DFT results

Task: estimate the r²SCAN result for TiTaC2 [R-3m].
Answer: G 223 GPa and tensile modulus 536 GPa